Simulation summary

- orthorhombic-I hafnium(IV) oxide, ion: O, by: vacancy, directions: 3: HSE06 (on a learned potential's structures, which DFT didn't relax again where its forces were small, with any size correction from that potential's own relaxations, and in HSE06's lattice) migration barrier for O by vacancies in all three directions, by HSE06 0.62 eV
- cubic Bi12O20Sn (space group I23): DFT (r2SCAN) density 9.06 g/cm³, energy above competing phases 16 meV/atom, cohesive energy 3.98 eV/atom
- monoclinic N5PSnZn3 (space group P2_1): r2SCAN+rVV10 shear modulus 88 GPa, Young's modulus 226 GPa
- tetragonal Pd2Y3(211) surface (space group P4/mbm): DFT (r2SCAN) surface energy 1.1 J/m²
- cubic AuHfIn (space group F-43m), carriers: electrons: hybrid DFT (HSE06) electron mass in HSE06, in the lightest direction 0.37 mₑ, electron mass in HSE06, in the heaviest direction 0.37 mₑ, assured density-of-states mass of the electrons in HSE06 0.95 mₑ, complexity factor of the electrons in HSE06 4.2, assured complexity factor of the electrons in HSE06 4.2, least vertical distance from the electrons' band to the next, near its edge, in HSE06 1.56 eV
- monoclinic molybdenum(IV) oxide (space group P2_1/c): hybrid DFT (HSE06) calculated band gap 0.6 eV
- hexagonal InPt4Sn3 (space group P6_3/mmc): DFT (r2SCAN) net magnetic moment 0.0 μB per atom
- MnP-type platinum monogermanide(011) surface (space group Pnma): the study of adsorption in HSE06 (starting from r2SCAN's structures) adsorption energy of H by HSE06 -0.30 eV, adsorption energy of CO by HSE06 -0.56 eV, adsorption energy of H less that of CO by HSE06 0.27 eV
- trigonal C8Ge8Ti5V7 (space group P-3m1): DFT (r2SCAN) bulk modulus 180 GPa
- monoclinic AgCd2GaS2Se2 (space group Cm): an optimally tuned hybrid (PBE-based, with a spin-orbit correction) calculated excess of the least direct gap over the band gap, by the optimally tuned hybrid 0.00 eV
- tetragonal GeO6Ti2 (space group P4_2/mnm): DFT (r2SCAN) depth of the self-trapped electron's level 0.64 eV, electron self-trapping energy 0.06 eV
- hexagonal zinc monosulfide (ZnS) (space group P6_3/mmc): hybrid DFT (HSE06) calculated band gap 2.7 eV [observed: ZnS (phase not stated): band gap 3.8 eV (n-type)]